First-principles data

With r²SCAN, we obtain for RuW (Cmmm, No. 65) (constrained to the TaRu lattice) a density of states within about 0.2 eV of the Fermi energy of 0.453 states/eV per atom, an average vF of 4.394 10⁵ m/s, a Drude plasma energy ħω_p averaged over directions of 4.199 eV and a direction-averaged ρλ of 15.08 10⁻¹⁶ Ω m².